Simulation summary

Compound  Space group  Method  Result
SbNbSe4  Cmmm  PBEsol  ρ 5.601 g/cm3; average nearest-neighbor distance 2.590 Å; lattice parameter a 9.116 Å; unit-cell parameter b 9.186 Å; lattice constant c 3.756 Å; mean distance between the selenium site and the 3 closest atoms 2.671 Å
Sb3TeSe2  P-3m1  PBE+D3(BJ)  ρ 6.415 g/cm3; average nearest-neighbor distance 2.890 Å; lattice parameter a 4.163 Å; lattice constant c 22.45 Å; mean distance between the antimony site and the 6 closest atoms 3.019 Å